First-principles data

We ran DFT-HSE06 on a vacancy of O in HfO2 [Pca21] (charge +1, spin 1/2, on the O site with 3 Hf at a mean 2.10 Å, about C1 symmetry, nucleus: Hf with 6 O at 2.03 to 2.18 Å, 3.9 Å from the atom with the most spin) (remark: hardly checked against measurements for such a metal; the electron may be partly the host's own; the orbital term is left out, and may be large; the isotropic part lacks core polarization) and found that its ¹⁷⁷Hf isotropic hyperfine parameter a_iso is 96.6 MHz and its b(¹⁷⁷Hf) in A∥ = a + 2b is 7.84 MHz.

When a vacancy of Zr in HfZrO4 [Pc] (polar orthorhombic phase, Hf and Zr in alternate (001) planes, charge -1, spin 1/2, about C1 symmetry, nucleus: Hf with 7 O at 2.02 to 2.24 Å, 4.57 Å from the atom with the most spin) is calculated with r²SCAN on HSE06 geometries (remark: the state is in doubt; the isotropic part lacks core polarization), the ¹⁷⁷Hf isotropic hyperfine parameter a_iso is 1.28 MHz and the b(¹⁷⁷Hf) in A∥ = a + 2b is 0.66 MHz.